DFT results

HSE06 gives V_O near the orthorhombic HfO2(100)/amorphous SiO2 interface (depth 0.3 Å into o-HfO2 measured from interface 2, 2 Hf + 1 Si coordination) (remark: one site in one model) a total spin magnetization in charge state +1 of 1 μ_B, a shortest interatomic distance across the vacant site, Si-Hf, for charge state q = +1 of 3.24 Å and a peak single-atom spin from Hirshfeld population analysis, on Si, in the +1 charge state of 0.48 μ_B.